Co2YB2C (I4/mmm, no. 139) by PBEsol → formation energy -0.49 eV per atom
LiScRuGe (F-43m) by r2SCAN → formation energy -0.47 eV per atom
PdCaH (P213, no. 198) by r2SCAN → formation energy -0.43 eV per atom
FeReB (Pnma, no. 62), without spin polarization by r2SCAN → formation energy -0.10 eV per atom
NaGeAsTe3 (P3m1, no. 156) by r²SCAN+rVV10 (remark: without LO-TO splitting) → highest optical phonon frequency at Γ 194 1/cm
InAgGeSe4 (Pnma, no. 62) by r2SCAN → mean atomic volume 25.6 Å³ per atom
lanthanum trifluoride (P63/mmc, no. 194) by r2SCAN → density 5.92 g/cm³, energy above the convex hull of competing phases 19 meV atom⁻¹, crystal binding energy relative to isolated atoms 6.13 eV per atom; vs measured: LaF3 (P-3c1): density 5.9 g/cm³ (293 K), cohesive energy 6.13 eV per atom (heats of formation)
Er4Pb4CaS11 (C2/m, no. 12), temperature: 300 by r2SCAN → maximum directional lattice thermal conductivity at 300 K from the Boltzmann transport equation with r2SCAN 1.87 W/(m·K), mean κ_lat at 300 K with no phonon–isotope scattering (r2SCAN phonon BTE) 1.15 W/(m·K), four-phonon scattering rate of heat-carrying phonons normalized to their total rate at 300 K (Boltzmann equation, r2SCAN functional) 15 %, mean free path above which phonons carry half of the heat at 300 K (Boltzmann transport, r²SCAN) 9.9 nm
Nb3KO7 (Pmmm, no. 47) by r2SCAN → magnetization M 0.00 μ_B/atom
TiSiTe (P4/nmm, no. 129) by r²SCAN+rVV10 → magnetization M 0.00 μ_B/atom
InVHfC (P-6m2, no. 187) by r2SCAN → mean atomic volume 15.5 Å³ per atom
BaCdO2 (R-3m) by r²SCAN+rVV10 → formation energy -1.89 eV per atom
NaK3B3N3 (P3, no. 143) by r2SCAN → intermediate-to-maximum principal plasma frequency ratio 1
NBT (R3, no. 146) by HSE06 → magnetization M 0.00 μ_B/atom
SrPtSi3 (I4mm) by PBEsol with the coupling to phonons → Sommerfeld coefficient 5.28 mJ/(mol K²)
InTlLa6 (Fm-3m, no. 225) by r²SCAN+rVV10 → formation energy -0.36 eV per atom